crystal & space group & case & method & result \\
\hline
tetragonal ordered KHf$_{0.75}$Ti$_{2.25}$N$_{4}$ & P4mm & - & r2SCAN meta-GGA & density 5.44 g/cm³; energy above competing phases 61 meV/atom; cohesive energy 5.96 eV/atom; states at Fermi level 0.20 per eV per atom \\
hexagonal Ti$_{2}$SiC & P6$_{3}$/mmc & - & r2SCAN meta-GGA & energy of formation -0.86 eV/atom \\
tetragonal Y$_{7}$InN$_{7}$ (yttrium indium nitride) & P4/mmm & - & r2SCAN meta-GGA & mean surface energy of the equilibrium shape 0.67 J/m²; share of the equilibrium shape on its main form of face 58 %; flatness of the equilibrium shape 2.93; elongation of the equilibrium shape 1; sphericity of the equilibrium shape 0.72; formation energy of a 5 nm particle -1.653 eV per atom \\
tetragonal Sr$_{4}$As$_{2}$O (110) surface & I4/mmm & - & r2SCAN+rVV10 & surface energy 0.75 J/m2 \\
orthorhombic Hf$_{4}$Si$_{3}$As$_{5}$ & Pmm2 & - & r2SCAN meta-GGA & density 9.10 g/cm³; energy above competing phases 6 meV/atom; cohesive energy 5.27 eV/atom; states at Fermi level 0.26 per eV per atom \\
hexagonal LaNiSnH$_{2}$ (lanthanum nickel tin hydride) & P6$_{3}$/mmc & (10$\bar{1}$2) face, non-spin-polarized & r2SCAN meta-GGA & work function 3.71 eV \\
hexagonal Ti$_{3}$AlB$_{4}$N$_{2}$ & P6$_{3}$/mmc & - & r2SCAN meta-GGA & energy of formation -1.28 eV/atom \\
tetragonal LiCuHgSiS$_{4}$ & I$\bar{4}$ & - & HSE06 hybrid DFT & calculated band gap 2.18 eV \\